{"formula": "cubic Ta-Fe compound Ta₃Fe", "sg": "No. 223", "xc": "HISS", "ν_H": 0.401, "polycrystalline longitudinal sound velocity [km s⁻¹]": 4.492, "transverse acoustic velocity v_T in polycrystalline form [km s⁻¹]": 1.825, "θ_D from the mean sound velocity [K]": 245.1}
{"formula": "monoclinic MgLi₂SiS₂Se₂", "sg": "No. 5", "xc": "HSE06 hybrid DFT", "E_form [eV/atom]": -1.18}
{"formula": "cubic Ti-Ni compound TiNi₃", "sg": "No. 225", "xc": "r2SCAN meta-GGA", "reflectance at 589 nm [%]": 53.41, "index of refraction n for 193 nm light": 0.640}
{"formula": "tetragonal La-Cu-Zn-Sn compound La₂Cu₃ZnSn₄", "sg": "No. 115", "xc": "r2SCAN meta-GGA", "E_form [eV/atom]": -0.51}
{"formula": "tetragonal hafnium rhodium indium silicide HfRh₄In₂Si", "sg": "No. 123", "case": "biaxially strained by +2% in the (001) plane", "xc": "DFT (PBEsol)", "mean atomic volume [Å³/atom]": 15.6}
{"formula": "KCN", "sg": "Pmmn", "xc": "DFT (PBEsol)", "modulus of rigidity (Hill average) [GPa]": 5.95, "Hill-averaged Young's modulus [GPa]": 15.99, "ν_H": 0.343, "polycrystalline longitudinal sound velocity [km s⁻¹]": 3.920, "transverse acoustic velocity v_T in polycrystalline form [km s⁻¹]": 1.914}
{"formula": "Bi2Te3-type In2Te3", "sg": "R-3m", "case": "+1.5% uniaxial strain along [11-20]", "xc": "OFR2", "DOS near E_F (about ±0.2 eV) [states/eV per atom]": 0.259}
{"formula": "tetragonal Rb₂CdSiTe₄", "sg": "No. 121", "xc": "PET-OMAD-S (machine-learned potential)", "elastic stiffness coefficient c44 [GPa]": 5.75, "ν_H": 0.282, "polycrystalline longitudinal sound velocity [km s⁻¹]": 2.363, "transverse acoustic velocity v_T in polycrystalline form [km s⁻¹]": 1.301, "θ_D from the mean sound velocity [K]": 133.3}
{"formula": "orthorhombic manganese vanadium platinum carbide Mn₄VPtC₂", "sg": "No. 71", "xc": "DFT (PBEsol)", "a-axis lattice constant [Å]": 2.677, "length of lattice vector b [Å]": 5.273, "length of lattice vector c [Å]": 11.21, "ρ [g/cm³]": 10.28, "average nearest-neighbour interatomic distance [Å]": 2.077}
{"formula": "L12 AgCu₃", "xc": "DFT-LDA", "polycrystalline longitudinal sound velocity [km s⁻¹]": 4.972, "transverse acoustic velocity v_T in polycrystalline form [km s⁻¹]": 2.356, "θ_D from the mean sound velocity [K]": 342.6}
{"formula": "triclinic KHTeO₃", "sg": "No. 2", "xc": "HSE06 hybrid DFT", "calculated E_gap [eV]": 4.55}
{"formula": "monoclinic In₄Sb₃PS₄", "sg": "No. 8", "xc": "DFT (PBEsol)", "ρ [g/cm³]": 5.380, "average nearest-neighbour interatomic distance [Å]": 2.545, "a-axis lattice constant [Å]": 9.025, "length of lattice vector b [Å]": 8.071, "length of lattice vector c [Å]": 9.083, "conventional unit-cell parameter β [°]": 113.4}
{"formula": "tetragonal Cs₂RhCl₄IBr", "sg": "No. 107", "xc": "r2SCAN meta-GGA", "ρ [g/cm³]": 4.147, "average nearest-neighbour interatomic distance [Å]": 2.686, "a-axis lattice constant [Å]": 7.827, "length of lattice vector c [Å]": 9.378, "average Rh-site bond length (6 nearest neighbors) [Å]": 2.423}
{"formula": "tetragonal barium lanthanum zinc sulfide BaLa₂ZnS₅", "sg": "No. 140", "xc": "r2SCAN meta-GGA", "E_form [eV/atom]": -2.19}
{"formula": "eta-AuSn₄", "sg": "No. 68", "case": "biaxially strained by +1% in the (001) plane", "xc": "DFT (PBEsol)", "DOS near E_F (about ±0.2 eV) [states/eV per atom]": 0.452, "E(ε) − E(0) [meV per atom]": 1.534, "mean in-plane stress σ_∥ (positive = tensile) [GPa]": 0.906}
{"formula": "zinc-blende TaN", "sg": "No. 216", "expt.": "TaN (phase not stated): formation enthalpy -252.3 kJ/mol, or -1.307 eV/atom (298 K)", "xc": "PET-MAD-S 1.6 (machine-learned potential)", "E_form [eV/atom]": -0.83}
{"formula": "tetragonal CSe₂", "sg": "No. 136", "case": "1 GPa", "xc": "DFT-LDA", "remark": "without LO-TO splitting", "highest-frequency Γ mode without LO–TO splitting [cm^-1]": 1300}
{"formula": "tetragonal Fe-Co-Ni compound FeCo₂Ni", "sg": "No. 139", "xc": "PET-OMat-S (machine-learned potential)", "modulus of rigidity (Hill average) [GPa]": 83.34, "Hill-averaged Young's modulus [GPa]": 215.0, "elastic stiffness coefficient c11 [GPa]": 232.6, "elastic stiffness coefficient c12 [GPa]": 149.7, "elastic stiffness coefficient c13 [GPa]": 135.8, "elastic stiffness coefficient c33 [GPa]": 229.1}
{"formula": "Cs2Na2HfTe4", "sg": "C222", "xc": "HSE06 hybrid DFT", "calculated E_gap [eV]": 2.90}
{"formula": "MnTiSb2", "sg": "P-3m1", "xc": "r2SCAN meta-GGA", "bulk modulus K [GPa]": 72}
{"formula": "trigonal lead manganese cadmium fluoride PbMnCdF₆", "sg": "No. 149", "xc": "rSCAN", "directionally averaged hole effective mass (harmonic mean) [m_0]": 3.293, "maximum site-projected spin moment [μ_B]": 4.599}
{"formula": "tetragonal yttrium palladium zinc silicide Y₂Pd₃ZnSi₄", "sg": "No. 115", "case": "biaxially strained by +1% in the (001) plane", "xc": "HSE06 hybrid DFT", "mean atomic volume [Å³/atom]": 17.2}
{"formula": "monoclinic BaSrSb₂O₆", "sg": "No. 8", "xc": "DFT (PBEsol)", "strong-absorption edge at α = 10 × 10⁴ cm⁻¹ [eV]": 1.773, "reflectance at 589 nm [%]": 36.34, "k at 589 nm": 1.829, "index of refraction n for 193 nm light": 2.255, "k at 193 nm": 1.085}
{"formula": "tetragonal titanium tantalum germanide TiTa₂Ge₂", "sg": "No. 127", "xc": "WC", "remark": "doubtful: it includes the strain energy of another functional's geometry", "E_form [eV/atom]": -0.45}